First-principles data

[DFT-LDA] Cd2ZnS2Te (space group Cm), (010) surface, 6.2 Å film (remark: doubtful: it includes the strain energy of another functional's geometry): E_surf = 0.45 J m⁻²